{"formula": "clean (0001) surface of ruthenium", "case": "(cyclopentadienyl)tris(dimethylamido)hafnium adsorbed on a full inhibitor layer of 1,2,4-triazole (bound by triazole → C2H3N3*; 3.8 per nm²), less one molecule per cell,, lateral cell area: 1.57 nm²", "xc": "r2SCAN+rVV10", "shortest distance from the molecule's H to the surface's Ru [Å]": 2.94, "height of the precursor's Hf above the undisturbed layer's top heavy atom [Å]": 2.9, "net Bader charge of the adsorbed molecule [e]": -0.03}